Q: What does r2SCAN give for ordered Ba0.5Sr0.5Hf0.5Zr0.5O3 (F-43m, cubic)?
A: The E_f is -3.68 eV/atom.

Task: estimate the optB88-vdW result for Hf2N2O (C2/m, monoclinic) (remark: doubtful: it includes the strain energy of another functional's geometry).
Answer: E_f -2.59 eV/atom

Q: What does LDA give for a sheet of MoSTe (P3m1, trigonal) (1 ML) (remark: doubtful: it includes the strain energy of another functional's geometry)?
A: The E_f is -0.58 eV/atom.

Task: estimate the PBEsol result for a sheet of ZrTaSnSe4S2 (remark: doubtful: it includes the strain energy of another functional's geometry).
Answer: E_f -0.85 eV/atom